{"formula": "Ca₄NSbTe", "sg": "Cmcm, No. 63", "xc": "DFT-PBEsol", "remark": "doubtful", "average ε_∞": 8.631, "isotropically averaged refractive index n(λ → ∞)": 2.938}